AuNdSb [P6_3/mmc]
functional: r2SCAN
D(EF) with spin-orbit interaction: 0.04 per eV per atom

Y2TiIr4Ge3 [P-4m2]
functional: r2SCAN
D(EF) with spin-orbit interaction: 0.50 per eV per atom

Au6Hf2Pt [C2/m]
functional: r2SCAN
D(EF) with spin-orbit interaction: 0.36 per eV per atom

Ga4IrSr [Cmcm]
functional: r2SCAN
D(EF) with spin-orbit interaction: 0.38 per eV per atom

Yb5Rh4Ge10 [P4/mbm]
functional: r2SCAN
D(EF) with spin-orbit interaction: 1.70 per eV per atom

LaMg4Pt2 [P4_2/mnm]
functional: r2SCAN
D(EF) with spin-orbit interaction: 0.49 per eV per atom
SOC-corrected cohesive energy: 3.73 eV per atom

AgHfSc [C2/m]
functional: r2SCAN
D(EF) with spin-orbit interaction: 0.73 per eV per atom

Cu3Pt3Te8 [R-3m]
functional: r2SCAN+rVV10
D(EF) with spin-orbit interaction: 0.54 per eV per atom